Computed values

r2SCAN+U run on orthorhombic TmVO₃ finished: total mag. moment w/o 4f contribution = 0.00 μB per formula unit
r2SCAN meta-GGA run on Ho5Tc2O12 (C2/m) finished: total mag. moment w/o 4f contribution = 0.00 μB per formula unit
r2SCAN meta-GGA run on Sr3Pm2PuN6 (C2/m) finished: total mag. moment w/o 4f contribution = 2 μB per formula unit, magnetisation excluding the 4f contribution = 0.12 T
r2SCAN+U run on NdTiO₃ (Pnma) finished: total mag. moment w/o 4f contribution = 1 μB per formula unit, magnetisation excluding the 4f contribution = 0.19 T
r2SCAN meta-GGA run on Tm₂Fe₂Si₂C (C2/m) finished: total mag. moment w/o 4f contribution = 0.00 μB per formula unit
r2SCAN meta-GGA run on LiPr₂RhO₆ (P2₁/c) (remark: 4f levels left out) finished: total mag. moment w/o 4f contribution = 2 μB per formula unit, magnetisation excluding the 4f contribution = 0.19 T, Fermi-level spin polarization in percent (4f moments excluded) = -100
r2SCAN meta-GGA run on Tb₅Ga₃ (I4/mcm) finished: total mag. moment w/o 4f contribution = 0.80 μB per formula unit, magnetisation excluding the 4f contribution = 0.045 T, Fermi-level spin polarization in percent (4f moments excluded) = -7
r2SCAN meta-GGA run on PmCmV₂O₈ (I-4m2) finished: total mag. moment w/o 4f contribution = 7 μB per formula unit, magnetisation excluding the 4f contribution = 0.48 T